Calculated properties

* wurtzite SiGe, [11-20] axis strained uniaxially by -3%: DFT-HSE06 calculated bandgap 0.7 eV [observed: Si0.5Ge0.5 (alloy, amorphous): optical gap 1.43 eV (film, hydrogenated a-Si,Ge:H, about 50 at.% Ge, magnetron sputtered, Tauc plot)]